gaseous Zr(NCO)(OMe)3⁺, doublet, cation of: (isocyanato)trimethoxozirconium by ωB97X-D3(BJ) -> largest ∠O–Zr–O 115 degrees